V$_2$AlB$_2$ (space group No. 65) / WC / net magnetic moment μ 0.16 μ_B/atom
beta-Sn$_3$N$_4$(0001) surface, 6.9 Å film / DFT-PBEsol / conduction band minimum below the vacuum level 5.62 eV